Simulation summary

A C atom (in C9H24HfN3; bonded to 3 H and C; one of 3 alike) of the adsorbed product of the step O-H* + Hf(NEtMe)4 → O-Hf(NEtMe)3* + HNEtMe on (0001) face of alpha-phase Al2O3, hydroxylated to 5.1 terminally bound and 5.1 bridge-bonded OH per nm² (coverage 0.73 per nm²) was studied in HSE06 ΔSCF on r2SCAN+rVV10 geometries (remark: not checked against measurements; the product may have lower forms), where its BE(C 1s) − BE(C 1s of C bonded to 3 H and one C in Hf(NEtMe)4 gas) equals -0.40 eV.
A C atom (bonded to 1 C at 1.57 Å and 3 Si at 1.91 to 1.96 Å; 1.7 Å from the defect's centre; 5.2 Å into the 4H-SiC from the interface) at a Si vacancy (charge +1; spin moment 1 μB; 5.3 Å into the 4H-SiC from the interface) in a stack of SiO2 on (11-20) 4H-SiC was studied in HSE06 ΔSCF (remark: atoms' shifts narrowly missed their lab check; one small model of the interface; the mean of any spin-split line; atoms move off their sites), where its C 1s CLS vs. the mean BE inside defect-free 4H-SiC equals 1.11 eV.
Within HSE06 ΔSCF on r2SCAN+rVV10 geometries, a C atom (in C2H5Zn; bonded to 3 H and C) of the adsorbed product of the step O-H* + ZnEt2 → O-ZnEt* + C2H6 on hydroxylated wurtzite ZnO(10-10) with 3.0 terminal OH, 3.0 bridging OH and 3.0 H2O per nm² (coverage 0.75 per nm²) (remark: not checked against measurements; the product may have lower forms) is found to have a core-level C 1s binding-energy shift relative to C bonded to 3 H and C in gaseous ZnEt2 of -0.90 eV.
A C atom (in C2H6N; bonded to 3 H and N; one of 2 alike) of reacted ZrCp(NMe2)3 (split into C9H17N2Zr (on Ir) and C2H6N (on Ir)) on bare Ir(111) (coverage 0.98 per nm²) was studied in RPBE ΔSCF on r2SCAN+rVV10 geometries (remark: not checked against measurements; other products may be lower), where its C 1s XPS chemical shift vs. C bonded to 3 H and N in gas-phase CpZr[N(CH3)2]3 (adsorbate-free surface work function added) equals -0.32 eV.
Within r2SCAN ΔSCF on r2SCAN+rVV10 geometries, a C atom (in a molecule with no bond to the surface; bonded to H and 2 C; one of 5 alike) of intact adsorbed PhSH on OH-terminated α-cristobalite SiO2(101) bearing 4.9 single Si–OH groups per square nanometer (coverage 0.61 per nm²) (remark: not checked against measurements) is found to have a core-level C 1s binding-energy shift (relative to C bonded to H and 2 C in gaseous PhSH, a mean over 5 such atoms) of -0.10 eV, an initial-state part of the C 1s shift (relative to C bonded to H and 2 C in gaseous PhSH, a mean over 5 such atoms) of 0.61 eV and a final-state (screening) part of the C 1s shift (relative to C bonded to H and 2 C in gaseous PhSH, a mean over 5 such atoms) of -0.71 eV.
A C atom (in C3H8N; bonded to 3 H and N) of the adsorbed product of the step Hf(NEtMe)4 → Hf(NEtMe)3* + NEtMe* on bare, unpassivated (-111) surface of the monoclinic polymorph of ZrO2 (coverage 0.75 per nm²) was studied in r2SCAN ΔSCF on r2SCAN+rVV10 geometries (remark: not checked against measurements; the product may have lower forms), where its core-level shift of C 1s, referenced to C bonded to 3 H and N in isolated Hf(NEtMe)4, mean of 4 such atoms equals -0.74 eV, its initial-state C 1s chemical shift relative to C bonded to 3 H and N in gaseous Hf(NEtMe)4, averaged over 4 such sites equals 0.41 eV and its final-state relaxation contribution to the C 1s BE shift with respect to C bonded to 3 H and N in the gas-phase tetrakis(ethylmethylamido)hafnium molecule, averaged over 4 such atoms equals -1.15 eV.
A C atom (bonded to 2 H and 2 C; one of 2 alike) of intact adsorbed BuSH on pristine CoSi2(111) terminated by a complete Si–Co–Si triple layer (coverage 0.91 per nm²) was studied in PBEsol ΔSCF on r2SCAN+rVV10 geometries (remark: not checked against measurements; the hole is probably overscreened in this small cell), where its core-level C 1s binding-energy shift (relative to C bonded to 2 H and 2 C in gaseous BuSH, the lower in binding energy of 2 such, after adding the adsorbate-free surface's work function) equals -0.72 eV.
Within PBEsol ΔSCF on r2SCAN+rVV10 geometries, a C atom (in C9H17N2Zr; bonded to 3 H and N; one of 4 alike) of the adsorbed product of the step ZrCp(NMe2)3 → Zr(C5H5)(NMe2)2* + NMe2* on clean TiN(100) surface (coverage 0.86 per nm²) (remark: not checked against measurements; the program warned about the relaxation's electronic state; the product may have lower forms; the hole is probably overscreened in this small cell) is found to have a C 1s XPS chemical shift vs. C bonded to 3 H and N in gas-phase CpZr[N(CH3)2]3 (adsorbate-free surface work function added) of -1.62 eV.
Within r2SCAN ΔSCF on r2SCAN+rVV10 geometries, a C atom (bonded to H and 2 C; one of 2 alike) of intact adsorbed thiophene on clean Ge(100)-p(2×2) with buckled dimers (coverage 0.78 per nm²) (remark: not checked against measurements; less sure, as electrons probably drifted into a level that the hole pulls down) is found to have a core-level C 1s binding-energy shift (relative to C bonded to H and 2 C in gaseous thiophene) of -1.47 eV and a final-state (screening) part of the C 1s shift (relative to C bonded to H and 2 C in gaseous thiophene) of -2.27 eV.
A C atom (in C2H5Zn; bonded to 3 H and C) of the adsorbed product of the step O-H* + ZnEt2 → O-ZnEt* + C2H6 on La2O3(0001) (hexagonal, hydroxylated, 10.0 OH/nm²) (coverage 0.83 per nm²) was studied in HSE06 ΔSCF on r2SCAN+rVV10 geometries (remark: not checked against measurements; one of several forms of this termination; the surface is metastable, as it has a lower form; the product may have lower forms; a little less sure, as it converged slowly), where its core-level C 1s binding-energy shift relative to C bonded to 3 H and C in gaseous ZnEt2 equals -1.63 eV.
C on N's site next to interstitial H in h-BN in P63/mmc (at the measured lattice, charge 0, atom: C with 1 H at 1.11 Å and 3 B at 1.52 Å, part of the defect) was studied in HSE06 ΔSCF on r2SCAN geometries (remark: such values missed their lab check), where its C 1s core-level shift with respect to C_N in the -1 charge state equals 3.09 eV.
Within PBEsol ΔSCF on r2SCAN+rVV10 geometries, a C atom (bonded to 3 F and C; one of 2 alike) of intact adsorbed hexafluoroacetylacetone (enol) on In2O3(111) (bixbyite, clean surface) (coverage 0.56 per nm²) (remark: not checked against measurements) is found to have a core-level C 1s binding-energy shift relative to C bonded to 3 F and C in gaseous Hhfac, a mean over 2 such atoms of -1.94 eV.
Within r2SCAN ΔSCF on r2SCAN+rVV10 geometries, a C atom (in C6H16N2Zr; bonded to 3 H and N; one of 2 alike) of the adsorbed product of the step O-H* + O-Zr(NEtMe)3* → (O)2Zr(NEtMe)2* + HNEtMe (earlier: Zr(NEtMe)4 binds at O-H and loses NEtMe as HNEtMe) on amorphous InGaZnO4 with 6.9 OH groups/nm² (coverage 0.86 per nm²) (remark: not checked against measurements; one small patch, and a learned potential made the glass; the surface is metastable, as it has a lower form; the product may have lower forms) is found to have a ΔBE C 1s vs. isolated Zr(NEtMe)4 molecule (C bonded to 3 H and N, 4-atom average) of -0.59 eV, an initial-state part of the C 1s shift (relative to C bonded to 3 H and N in gaseous Zr(NEtMe)4, a mean over 4 such atoms) of 0.33 eV and a final-state (screening) part of the C 1s shift (relative to C bonded to 3 H and N in gaseous Zr(NEtMe)4, a mean over 4 such atoms) of -0.92 eV.
Within PBEsol ΔSCF on r2SCAN+rVV10 geometries, a C atom (bonded to 2 H and C, and to 2 Co of the surface) of intact adsorbed AlEt3 on bare Co(0001) slab (coverage 1.19 per nm²) (remark: not checked against measurements; partly dissociated, with a bond stretched by over 18%; at best metastable, as a reacted form is lower) is found to have a core-level C 1s binding-energy shift (relative to C bonded to 2 H, C and Al in gaseous AlEt3, after adding the adsorbate-free surface's work function) of -0.10 eV.
C on O's site next to Zn on Ga's site in β-Ga2O3 in C2/m (charge +3, on the O site with 3 Ga at 1.84 to 1.94 Å and the Ga site with 4 O at 1.84 to 1.87 Å, atom: C with 3 O at 1.28 to 1.31 Å, part of the defect) was studied in r2SCAN ΔSCF (remark: such values missed their lab check; less sure, as charge may have moved towards the hole), where its C 1s binding energy minus that of interstitial carbon in charge state +4 equals -0.64 eV and its final-state contribution to the C 1s core-level shift relative to interstitial C in charge state +4 equals 0.13 eV.
Within r2SCAN ΔSCF on r2SCAN+rVV10 geometries, a C atom (bonded to H and 2 C, and to 3 Ru of the surface; one of 2 alike) of intact adsorbed NiCp2 on bare Ru(0001) slab (coverage 0.99 per nm²) (remark: not checked against measurements; partly dissociated, with a bond stretched by over 18%) is found to have a XPS chemical shift of C 1s vs. C bonded to 4 H in CH4(g) (adsorbate-free surface work function added) of -1.16 eV, an initial-state C 1s binding energy shift (vs. C bound to 4 H in gaseous CH4, work function of the adsorbate-free surface added) of 3.15 eV and a final-state (FS) term of the C 1s CLS (ref. C bound to 4 H in CH4 gas, adsorbate-free surface WF added) of -4.31 eV.